Simulation summary

crystal, symmetry, case, functional, remark, result, measured
Li3EuPt3Ni5, "R3m, #160", -, PBE+U, -, "calculated E_CBM − E_VBM over the mesh k-points only (may exceed the true Eg, taken as 0 if below 0.1 eV) 0.00 eV", -
Cu2OS, "P21/m, #11", -, PBE, -, N(E) within ~0.4 eV of EF 0.509 states/eV per atom, -
MoNi2Al, Fm-3m, -, LDA, -, E_form -0.2 eV atom⁻¹, -
MgLaYO4, "I4mm, #107", -, WC, -, cell volume per atom 13 Å³/atom, -
ScTaC2, "P63/mmc, #194", +1% biaxial strain in the (11-20) plane, PBE, -, cell volume per atom 12 Å³/atom, -
NbNi4, "I4/m, #87", -, PBEsol, -, N(E) within ~0.2 eV of EF 1.093 states/eV per atom; Voigt–Reuss–Hill shear modulus 80.91 GPa; isotropic Young's modulus in the Voigt–Reuss–Hill (VRH) scheme 217.2 GPa; elastic modulus C11 316.4 GPa; elastic modulus C12 174.5 GPa; elastic modulus C13 196.9 GPa, -
GaSBr, -, free-standing 2D crystal, LDA, -, CBM depth below vacuum 5.1 eV, -
ordered GaTe0.25Se0.5S0.25, "R3m, #160", -1.5% uniaxial strain along [11-20], PBE+D3(BJ), doubtful: the gap is so narrow that the bands may be inverted, electron band mass 0.12 m₀, -
CaGa2, P63/mmc, +2% biaxial strain in the (0001) plane, r2SCAN, -, relative change in the (0001) interplanar spacing -1.363 %, -
L10 PtZn, "P4/mmm, #123", -, PET-OMat-S (machine-learned potential), -, E_form -0.6 eV atom⁻¹, -
tetragonal Ruddlesden-Popper Sr3Hf2O7, "I4/mmm, #139", at 3 GPa, r2SCAN, -, unit cell dimension a 4.070 angstrom; length of lattice vector c 20.76 angstrom; ρ_calc 7.069 g cm⁻³; average nearest-neighbor distance ⟨dNN⟩ 2.170 angstrom; minimum first-shell coordination distance d_min of Hf 2.035 angstrom; longest Hf–neighbour distance in the first coordination sphere 2.064 angstrom, -
Sn2CGe, "Cm, #8", -, PBE, -, ρ_calc 5.949 g cm⁻³; average nearest-neighbor distance ⟨dNN⟩ 2.370 angstrom; unit cell dimension a 13.05 angstrom; cell parameter along the b axis 3.952 angstrom; length of lattice vector c 11.47 angstrom; lattice angle β of the conventional cell 114.2 °, -
magnesium germanium phosphide, "I-42d, #122", -, PBE, -, calculated minimum direct energy gap 1.528 eV, "MgGeP2 (sphalerite, F-43m): band gap 2.0 eV"
ordered AgIn0.5Al1.5, "Fmm2, #42", -, PBEsol, -, ρ_calc 6.214 g cm⁻³; average nearest-neighbor distance ⟨dNN⟩ 2.720 angstrom; unit cell dimension a 5.366 angstrom; cell parameter along the b axis 9.179 angstrom; length of lattice vector c 8.931 angstrom; mean bond length between the Ag site and its 10 nearest neighbours 2.762 angstrom, -
WMoO6, -, sheet, PBE, doubtful, IP 8.1 eV, -
ordered Hf0.25Zr0.25Ti0.5Cr2, "P3m1, #156", on the lattice of HfZrTi2W8, PBE, doubtful, total magnetic moment per atom 0.0 μB/atom, -